Computed values

Task: estimate the r2SCAN meta-GGA result for a C dangling bond (backed by three C, a C on a Si site of the top layer) with N in place of the C near the interface of SiO2 on the polar faces of 4H-SiC (model 4) (1.1 Å into the 4H-SiC from interface 1, the Si face, (0001), of 4H-SiC against SiO2) (remark: one site in one model; one charge is only metastable; the same calculation in HSE06 missed its lab check).
Answer: Fermi level above the 4H-SiC VBM at which charge states 0 and -1 have equal formation energy 2.71 eV and Fermi level above the 4H-SiC VBM at which charge states -1 and -2 have equal formation energy 3.03 eV